formula	symmetry	case	functional	remark	surface energy σ [J/m^2]
monoclinic Bi2MnO6Ti	P21	(10-1) surface	r2SCAN+U	-	0.7
tetragonal Al2BeN4Si	I-42m	(111) surface	r2SCAN	may be polar	3.3